Calculated properties

At the DFT (r2SCAN) level, a (001)-oriented beta-TaNO surface (space group P2₁/c, monoclinic) (slab thickness = 10.3 Å) shows an ionization potential (IP) of 7.19 eV.
According to PBEsol+D3(BJ), a sheet of In₂SeS (space group Cm, monoclinic) (1L nanosheet) has an ionization potential (IP) of 5.49 eV.
At the HSE06@PBE level, a sheet of WSTe (space group P63mc) (2 layers) (remark: doubtful) shows an ionization potential (IP) of 3.33 eV.
At the r²SCAN+D3(BJ) level, a (110) film of GaN (about 10 Å thick, with In for the outermost Ga) shows an ionization potential (IP) of 4.76 eV.
According to DFT (PBEsol), a (010)-oriented HfZr₃O₈ surface (space group Immm, orthorhombic) (slab thickness = 10.4 Å) has an ionization potential (IP) of 7.07 eV.
According to DFT (PBEsol), a sheet of scacchite (MnCl₂) (1L nanosheet) (remark: not the ground state) has an ionization potential (IP) of 6.19 eV.
At the DFT (r2SCAN) level, a (0001) film of GaAlO₃ (approximately 9 Å thick, with Bi on the outermost Ga sites) shows an ionization potential (IP) of 4.78 eV.
According to r²SCAN+D3(BJ), a sheet of guanajuatite (Bi₂Se₃) (2-layer slab) has an ionization potential (IP) of 5.50 eV.